First-principles data

- Ti3Ir2NiAl3 (P-62m): MACE-MPA-0 (machine-learned potential) elastic modulus C44 82.78 GPa, ν_H 0.296, longitudinal sound velocity v_l (polycrystalline) 5.367 km/s, polycrystalline transverse sound velocity 2.889 km/s, Debye temperature from elastic constants 390.8 K
- Mg₃Pb₃Se₅Te (No. 156), using the Mg₃Cd₃Se₅Te cell parameters: GGA-PBEsol calculated E_g (direct) 1.133 eV
- LaLu₅Bi₂O₆ (No. 8): r²SCAN mean separation ⟨d⟩ between lanthanum and its 4 closest neighbors 2.439 angstrom, mean separation ⟨d⟩ between lutetium and its 4 closest neighbors 2.280 angstrom
- BaP2B2O7 (R-3m): PET-OMAD-S (machine-learned potential) (remark: without LO-TO splitting) top zone-centre optical mode 1334 cm-1
- Ba₂TiMnSe₆ (No. 164), biaxial ε_∥ = +1.5%, (0001) plane: LDA (remark: not the ground state) DOS near E_F (about ±0.2 eV) 0.335 states/eV per atom, spin polarisation in the vicinity of the Fermi level -3.52 %, largest single-site spin moment (m_max) 2.684 Bohr magnetons
- Ti₂W₃C₂N₃ (No. 156): r²SCAN cell volume per atom 10.2 Å3/atom
- LaZnAs (No. 194): HISS DOS near E_F (about ±0.2 eV) 0.117 states/eV per atom, VRH shear modulus G 52.78 GPa, E_Hill 129.3 GPa, elastic modulus C11 152.1 GPa, elastic modulus C12 52.18 GPa, elastic modulus C13 49.64 GPa
- ScInGa₂N₄ (No. 156): GGA-PBEsol (remark: without LO-TO splitting) top zone-centre optical mode 677 cm-1
- TiNiSb (No. 129): MS0 ΔE_f -0.49 eV/atom
- Hf₂GaN (No. 194), uniaxial strain ε = +1% along [11̄00]: PET-OMat-S (machine-learned potential) softest optical mode frequency at q = 0 (negative if unstable) 54.90 cm-1
- α-Si₃N₄, sheared by +4.5% between the [0001] and [112̄0] axes: r²SCAN mean nearest-neighbor separation 1.726 angstrom, shortest Si–X distance (X in the first shell) 1.708 angstrom, longest Si bond length in the first coordination shell 1.761 angstrom
- cubic Zr₃N₄, (110) biaxial strain, ε_∥ = +1%, ε_⊥ = 0: HSE softest optical mode frequency at q = 0 (negative if unstable) 122.0 cm-1